Computed values

Q: What does DFT (r2SCAN) give for the (130) surface of HfZr2C3 (space group Immm)?
A: The work function is 4.1 eV.

Task: estimate the DFT (r2SCAN) result for the (114) surface of Sr3Cu4Zn4 (space group Immm).
Answer: work function 3.1 eV

Task: estimate the DFT (r2SCAN) result for the (110) surface of BaPdGe2 (space group Cmcm).
Answer: work function 2.5 eV

Task: estimate the DFT (r2SCAN) result for the (101) surface of LaIr2Ge2 (space group P4/nmm).
Answer: work function 3.3 eV

Q: What does DFT (r2SCAN) give for the (10-10) surface of SmRhSn (space group P-62m)?
A: The work function is 3.3 eV.

Q: What does DFT (r2SCAN) give for the (015) surface of ReNi<sub>2</sub> (space group Immm) (no spin)?
A: The work function is 5.4 eV.

Task: estimate the DFT (r2SCAN) result for the (110) surface of Sc<sub>4</sub>PdZn<sub>3</sub> (space group P4/mmm).
Answer: work function 3.8 eV

Task: estimate the DFT (r2SCAN) result for the (114) surface of Sr<sub>3</sub>Ag<sub>4</sub>Ga<sub>4</sub> (space group Immm).
Answer: work function 3.5 eV